compound; space group; case; method; remark; result
Pd14PtAg; Amm2; -; DFT (r2SCAN); -; "EFG Vzz (Pt) -4.87 ×10²¹ V/m²; Pt quadrupolar asymmetry parameter ηQ 0.30"
wolframite-type MgMoO4; -; O self-interstitial, under the most favorable growth conditions for the defect; r2SCAN with HSE06 band edges; -; defect formation energy at the valence band maximum (q = +2) 0.52 eV
Ba5Pt2Au; Cmcm; -; DFT (r2SCAN); -; "EFG Vzz (Pt) 4.58 ×10²¹ V/m²; Pt quadrupolar asymmetry parameter ηQ 0.01; EFG Vzz (Au) -0.94 ×10²¹ V/m²; Au quadrupolar asymmetry parameter ηQ 0.97; Au NQCC (absolute value) 12.4 MHz; highest pure quadrupole resonance frequency of gold 7.09 MHz"
LaAu4; I4/mmm; Mössbauer hyperfine parameters of 197Au; DFT (r2SCAN); -; "quadrupole splitting ΔEQ of Au -1.79 mm/s; EFG Vzz (Au) -14.8 ×10²¹ V/m²; Au quadrupolar asymmetry parameter ηQ 0.94"
BaCu; Pnma; -; DFT (r2SCAN); -; magnetic moment 0.00 μB/atom
BaAuBi2; Cmcm; 197Au Mössbauer spectrum; r2SCAN+rVV10; -; "quadrupole splitting ΔEQ of Au 0.98 mm/s; EFG Vzz (Au) 9.05 ×10²¹ V/m²; Au quadrupolar asymmetry parameter ηQ 0.34"
Cs3OsCl7; P4/mbm; Mössbauer hyperfine parameters of 189Os; r2SCAN+rVV10; -; "Os Mössbauer quadrupole coupling constant e²qQ 29.23 mm/s; EFG Vzz (Os) 41.0 ×10²¹ V/m²; Os quadrupolar asymmetry parameter ηQ 0.04"
La8RuPd2; C2/m; -; DFT (r2SCAN); -; "EFG Vzz (Ru) -2.31 ×10²¹ V/m²; Ru quadrupolar asymmetry parameter ηQ 0.55; Ru NQCC (absolute value) 25.7 MHz; highest pure quadrupole resonance frequency of ruthenium 7.31 MHz; EFG Vzz (Pd) 8.82 ×10²¹ V/m²; Pd quadrupolar asymmetry parameter ηQ 0.24"
Cu(111) on LaScO3(010) (orthorhombic perovskite structure); -; -; r2SCAN+rVV10; this method failed a lab check: a work of adhesion's change between two substrates; "interface separation energy 0.74 J/m²; effective work of adhesion min(W_sep, 2γ_metal) 0.74 J/m²; Young's contact angle 127 °"
GdPdAuSi2; I-4m2; -; DFT (r2SCAN); -; "EFG Vzz (Au) -4.02 ×10²¹ V/m²; Au quadrupolar asymmetry parameter ηQ 0.02; Au NQCC (absolute value) 53.1 MHz; highest pure quadrupole resonance frequency of gold 26.6 MHz"
EuPtAl2Ge; I4mm; -; DFT (r2SCAN); -; "EFG Vzz (Pt) -9.13 ×10²¹ V/m²; Pt quadrupolar asymmetry parameter ηQ 0.03"
CoNi3Ir2; Fddd; -; DFT (r2SCAN); -; "Ir NQCC (absolute value) 45.1 MHz; highest pure quadrupole resonance frequency of iridium 25.0 MHz"
2H-WS2; P63/mmc; As on W's site; hybrid DFT (HSE06); further charges may be stable; "trap level Et − Ev (0/-) 0.31 eV; trap depth Ec − Et (0/-) 1.24 eV"
LiTlNd2Mo4O16; C2/c; Nd on Li's site; r2SCAN with HSE06 band edges; "further charges may be stable; 4f levels left out"; "trap level Et − Ev (+/0) 3.06 eV; trap depth Ec − Et (+/0) 0.75 eV"
Ti3Au2Al3; Pmmm; -; DFT (r2SCAN); -; "EFG Vzz (Au) 18.6 ×10²¹ V/m²; Au quadrupolar asymmetry parameter ηQ 0.43; Au NQCC (absolute value) 246 MHz; highest pure quadrupole resonance frequency of gold 127 MHz"
TiFeNiIr; Pmmm; -; r2SCAN+SOC; -; "magnetic anisotropy constant K 0.30 MJ/m³; magnetic anisotropy energy (MAE) 0.098 meV per magnetic atom"
La6As2N; P21/c; -; r2SCAN+rVV10; -; "D(EF) 0.61 per eV per atom; γ_bare 12.87 mJ/(mol K²)"
Sr4Cu2O7; P21/c; -; r2SCAN+SOC; The undoped crystal's own electrons and holes change the coefficient by 10 μV/K or more up to 10¹⁹ per cm³ at 900 K, and the second set's often at heavier doping and lower temperature too. Those values hang on the gap, and on giving electrons and holes the same relaxation time. r2SCAN usually makes a gap too narrow; "intrinsic S(900 K) along the σ_max axis -1 μV K⁻¹; intrinsic Seebeck coefficient along the least conductive principal axis at 900 K -270 μV K⁻¹"
Pd5HgAs; P4/mmm; -; DFT (r2SCAN); -; "EFG Vzz (Hg) -0.65 ×10²¹ V/m²; Hg quadrupolar asymmetry parameter ηQ 0.00; Hg NQCC (absolute value) 6.09 MHz; highest pure quadrupole resonance frequency of mercury 3.05 MHz"
GdLuCu2O2S2; P4mm; -; r2SCAN+SOC; -; "magnetic anisotropy constant K 0.14 MJ/m³; magnetic anisotropy energy (MAE) 0.11 meV per magnetic atom"
RbBr6Cl; P1; -; r2SCAN+rVV10 shifted to the HSE06 gap; -; Abbe coefficient 7.4
Ca2PtIn; P4/mmm; -; DFT (r2SCAN); -; "EFG Vzz (Pt) -6.04 ×10²¹ V/m²; Pt quadrupolar asymmetry parameter ηQ 0.00"
antiperovskite Mg3BiN; -; N vacancy; DD-RSH-CAM; further charges may be stable; "trap level Et − Ev (2+/+) 0.04 eV; trap depth Ec − Et (2+/+) 1.08 eV; trap level Et − Ev (+/0) 1.12 eV; trap depth Ec − Et (+/0) 0.00 eV"
GeAs4Te7; P-3m1; -; r2SCAN+SOC; The undoped crystal's own electrons and holes change the coefficient by 10 μV/K or more up to 10¹⁸ per cm³ at 300 K, up to 10¹⁹ at 600 K and up to 10²⁰ at 900 K, and the second set's often at heavier doping and lower temperature too. Those values, of which some even have their sign reversed, hang on the gap, and on giving electrons and holes the same relaxation time. r2SCAN usually makes a gap too narrow; "undoped thermopower S at 600 K with relaxation time inversely proportional to the DOS -65 μV K⁻¹; undoped thermopower S at 900 K with relaxation time inversely proportional to the DOS -38 μV K⁻¹"